{"compound": "Al₃PSe₃", "space_group": "Pm", "method": "DD-RSH-CAM with spin-orbit coupling", "calculated VBM–CBM gap [eV]": 2.5}
{"compound": "water", "space_group": "I4₁/amd", "method": "HSE06", "calculated VBM–CBM gap [eV]": 7.5, "experimental value": "H2O (ice, P63/mmc): optical gap = 7.4 eV (ultraviolet absorption edge)"}
{"compound": "NaMn₂AsS", "space_group": "P2/m", "method": "r2SCAN", "calculated VBM–CBM gap [eV]": 0.9}
{"compound": "Te₂BrCl", "space_group": "C2/m", "method": "r²SCAN+D4", "calculated VBM–CBM gap [eV]": 1.0}